1. In2Ga2Se5Te [Cm], sheet, 2 layers: BEEF-vdW (remark: doubtful) E$_{vac}$ − E$_{CBM}$ 5.92 eV
2. Mg$_{13}$Co [C2/m, #12], neutral vacancy on the magnesium sublattice (site 2 of 5), 28-site supercell: LDA density of states within about 0.4 eV of the Fermi energy 0.446 states/eV per atom